Within r2SCAN, interstitial Si in zinc-blende Si0.5Ge0.5 (an ordered alloy, charge 0, C1 symmetry, local vibrational mode: the highest of 4) is found to have a proportion of the vibrational mode's kinetic energy localised on the silicon of the defect of 0.49, a kinetic-energy fraction of the mode carried by the higher-contributing of 2 Si atoms 2.35 Å from the defect's Si of 0.30, an E_kin(atom)/E_kin(mode) for Si at 2.35 Å from the defect Si (smaller ratio of 2 such atoms) of 0.15 and an angle between ⟨110⟩ and the displacement of the defect Si atom of 13 deg.
A pair made of H in an interstitial position and B substituting for Mg in MgO [Fm-3m] (charge +2, Cs symmetry, local vibrational mode: the highest of 7, mainly a stretch of O-H) was studied in r2SCAN, where its proportion of the vibrational mode's kinetic energy localised on the hydrogen of the defect equals 0.94, its fractional contribution to the kinetic energy of the mode from one oxygen atom located 0.97 Å from the defect hydrogen equals 0.06 and its angle between ⟨100⟩ and the displacement of the defect H atom equals 14 deg.
A pair made of a vacant Ga site and N substituting for O in β-Ga2O3 [C2/m] (charge +4, at a 4-fold site of Ga and a 4-fold site of O, C1 but nearly Cs symmetry, local vibrational mode: the highest of 3, mainly a stretch of O-N) was studied in r2SCAN, where its proportion of the vibrational mode's kinetic energy localised on the nitrogen of the defect equals 0.70, its fractional contribution to the kinetic energy of the mode from one oxygen atom located 1.24 Å from the defect nitrogen equals 0.23, its fractional contribution to the mode's kinetic energy from the larger contributor of 2 oxygen atoms 1.26 Å from the defect's nitrogen equals 0.03 and its mode kinetic energy fraction on O at 1.26 Å from the defect N atom (lower value of 2 such neighbors) equals 0.03.
Within r2SCAN, a pair made of C substituting for Si and C substituting for N in beta-N4Si3 [P63/m] (charge 0, Cs symmetry, local vibrational mode: the 3rd highest of 3, in a phonon gap) (remark: may lie within the host's longitudinal optical band) is found to have an E_kin(atom)/E_kin(mode) for the defect C nearest to N of 0.23, a KE(N)/KE(mode) for N at 1.55 Å from defect C (maximum over 3 such atoms) of 0.21, a KE(C)/KE(mode) for the defect C nearest C of 0.12, a KE(N)/KE(mode) for N at 1.55 Å from defect C (2nd highest ratio of 3 such atoms) of 0.06, a mode kinetic energy fraction on N at 1.55 Å from the defect C atom (3rd highest value among 3 such neighbors) of 0.05 and a mode KE fraction on one Si at 1.86 Å from defect C (higher of 2 values) of 0.05.
Interstitial F next to interstitial H in wurtzite GaN [P63mc] (charge 0, Cs symmetry, local vibrational mode: the 6th highest of 8, in a phonon gap) was studied in r2SCAN, where its fractional contribution to the kinetic energy of the mode from one nitrogen atom located 1.01 Å from the defect hydrogen equals 0.56, its proportion of the vibrational mode's kinetic energy localised on the hydrogen of the defect equals 0.12 and its squared amplitude of the normalized mass-weighted eigenvector on a Ga atom close to the defect equals 0.06.
A pair made of H in an interstitial position and a vacant As site in CuAu-I ordered In0.5Ga0.5As [P-4m2] (In and Ga in alternate (001) planes (the real alloy is mostly random), charge 0, Cs symmetry, local vibrational mode: the 2nd highest of 3, a bend or wag of H across its bond to Ga) was studied in r2SCAN (remark: the structure may be metastable in r2SCAN; less sure, as it changed much in a smaller cell), where its proportion of the vibrational mode's kinetic energy localised on the hydrogen of the defect equals 0.97 and its tilt of the defect H atom's oscillation direction away from the c-axis equals 90 deg.
Within r2SCAN, a pair made of C substituting for O and Al substituting for In in c-In2O3 (charge +2, C1 symmetry, local vibrational mode: the 7th highest of 7, in a phonon gap) (remark: the structure may be metastable in r2SCAN) is found to have a proportion of the vibrational mode's kinetic energy localised on the carbon of the defect of 0.03.
Within r2SCAN, a pair made of N in an interstitial position and C in an interstitial position in c-Si (charge 0, Cs symmetry, local vibrational mode: the 6th highest of 6, mostly of atoms other than the defect's N and C) is found to have a fractional contribution to the mode kinetic energy from a Si neighbour 1.77 Å away from the N of the defect of 0.24, a fractional contribution to the mode kinetic energy from a Si neighbour 1.74 Å away from the N of the defect of 0.24, a squared amplitude of the normalised mass-weighted eigenvector on a nearby Si atom (highest value among 4 such atoms) of 0.10, a normalized kinetic energy distribution (KED) weight of the Si atom contributing 2nd most to the mode out of 4 nearby of 0.10, a fractional contribution of a nearby silicon atom to the kinetic energy of the mode (3rd highest of 4 such contributions) of 0.09 and a normalized kinetic energy distribution (KED) weight of the Si atom contributing 4th most to the mode out of 4 nearby of 0.09.
Within r2SCAN, interstitial C in wurtzite AlN [P63mc] (charge +4, C3v symmetry, local vibrational mode: the highest of 2, 2-fold degenerate) is found to have a proportion of the vibrational mode's kinetic energy localised on the carbon of the defect of 0.70, a KE(N)/KE(mode) for N at 1.38 Å from defect C (maximum over 3 such atoms) of 0.08, a KE(N)/KE(mode) for N at 1.38 Å from defect C (2nd highest ratio of 3 such atoms) of 0.08 and a mode kinetic energy fraction on N at 1.38 Å from the defect C atom (3rd highest value among 3 such neighbors) of 0.08.
Within r2SCAN, N in an interstitial position in monoclinic HfO2 [P21/c] (charge +3, C1 symmetry, local vibrational mode: the 2nd highest of 3, mainly a stretch of O-N) is found to have a proportion of the vibrational mode's kinetic energy localised on the nitrogen of the defect of 0.63, a fractional contribution to the kinetic energy of the mode from one oxygen atom located 1.28 Å from the defect nitrogen of 0.33 and a fractional contribution to the kinetic energy of the mode from one oxygen atom located 1.26 Å from the defect nitrogen of 0.03.
Within r2SCAN, a pair made of H in an interstitial position and C substituting for O in alpha-quartz O2Si (charge -1, C1 symmetry, local vibrational mode: the 2nd highest of 2, a bend or wag of H across its bond to C, in a phonon gap) is found to have a proportion of the vibrational mode's kinetic energy localised on the hydrogen of the defect of 0.79, a mode KE fraction on one Si at 1.73 Å from defect C (higher of 2 values) of 0.07, a lesser of the fractional contributions to the mode kinetic energy from the 2 Si neighbours 1.73 Å away from the C of the defect of 0.07, a proportion of the vibrational mode's kinetic energy localised on the carbon of the defect of 0.03 and a tilt of the defect H atom's oscillation direction away from the c-axis of 56 deg.
A pair made of interstitial C and a Si antisite on the C site in 4H-CSi (4H polytype, charge 0, C1 symmetry, local vibrational mode: the 2nd highest of 3) was studied in r2SCAN (remark: may lie within the host's longitudinal optical band), where its proportion of the vibrational mode's kinetic energy localised on the carbon of the defect equals 0.47, its modal kinetic energy fraction (one C at 1.48 Å from the defect C) equals 0.30, its fractional contribution to the mode kinetic energy from a Si neighbour 1.77 Å away from the C of the defect equals 0.08, its fractional contribution to the mode kinetic energy from a Si neighbour 1.82 Å away from the C of the defect equals 0.02 and its tilt of the defect C atom's oscillation direction away from the c-axis equals 24 deg.